{"formula": "zinc-blende GaAs", "sg": "F-43m", "case": "B on Ga's site next to Cu on Ga's site, charge -2, atom: Cu with 4 As at 2.36 to 2.38 Å, part of the defect", "xc": "HSE06 ΔSCF on r2SCAN geometries", "remark": "such values missed their lab check, which had only other elements; one k-point can split like atoms by about 0.3 eV", "Cu 2p BE shift referenced to the copper-on-gallium defect with charge -2 [eV]": -0.01}
{"formula": "cuprous oxide", "sg": "Pn-3m", "case": "sodium-on-copper substitution adjacent to the hydrogen interstitial, charge +1, atom: Cu with 2 O at 1.98 to 1.99 Å and 2 Cu at 2.37 to 2.58 Å, 2.6 Å from the defect", "xc": "HSE06 ΔSCF on r2SCAN geometries", "remark": "such values missed their lab check, which had only other elements", "EB(Cu 2p) − EB(Cu 2p, perfect crystal) [eV]": 0.33}
{"formula": "monoclinic HfO2", "sg": "P21/c", "case": "Y on Hf's site next to interstitial Cu, charge -2, atom: Cu with 4 O at 1.94 to 2.47 Å and 5 Hf at 2.55 to 2.82 Å, part of the defect", "xc": "HSE06 ΔSCF on r2SCAN geometries", "remark": "such values missed their lab check, which had only other elements", "Cu 2p BE shift referenced to the copper-on-hafnium defect with charge -3 [eV]": 2.23}